Computed values

tetragonal Fe2Sm2O3Se2 (space group I4/mmm, No. 139) by r²SCAN → mean net atomic charge of Sm from Bader analysis 2.12 e, mean net atomic charge of Fe from Bader analysis 1.14 e, mean net atomic charge of O from Bader analysis -1.37 e, mean net atomic charge of Se from Bader analysis -1.21 e
Ag7Au2 (space group P-62m) by r²SCAN → mean net atomic charge of Ag from Bader analysis 0.08 e, mean net atomic charge of Au from Bader analysis -0.30 e
tetragonal CrMo14W (space group P4/mmm, No. 123) by r²SCAN → mean net atomic charge of W from Bader analysis -0.18 e, mean net atomic charge of Mo from Bader analysis -0.01 e, mean net atomic charge of Cr from Bader analysis 0.27 e
triclinic Mn2P3O10 (space group P-1, No. 2) by r2SCAN+U → mean net atomic charge of Mn from Bader analysis 1.78 e, mean net atomic charge of P from Bader analysis 3.88 e, mean net atomic charge of O from Bader analysis -1.52 e
hexagonal Ni4LaSrSi2 (space group P-6m2, No. 187) by r²SCAN → mean net atomic charge of Sr from Bader analysis 1.34 e, mean net atomic charge of La from Bader analysis 1.45 e, mean net atomic charge of Ni from Bader analysis -0.60 e, mean net atomic charge of Si from Bader analysis -0.20 e
tetragonal Sn6Ir4Sc (space group I-42m, No. 121) by r²SCAN → mean net atomic charge of Sc from Bader analysis 1.62 e, mean net atomic charge of Ir from Bader analysis -1.27 e, mean net atomic charge of Sn from Bader analysis 0.57 e
Ba2RhZnN (space group P21/m) by r2SCAN+rVV10 → mean net atomic charge of Ba from Bader analysis 1.26 e, mean net atomic charge of Rh from Bader analysis -0.67 e, mean net atomic charge of Zn from Bader analysis -0.38 e, mean net atomic charge of N from Bader analysis -1.47 e
triclinic C13H16AuCl3N2 (space group P-1, No. 2) by r2SCAN+rVV10 → mean net atomic charge of N from Bader analysis -1.34 e, mean net atomic charge of H from Bader analysis 0.07 e, mean net atomic charge of Au from Bader analysis 0.22 e, mean net atomic charge of C from Bader analysis 0.18 e, mean net atomic charge of Cl from Bader analysis -0.36 e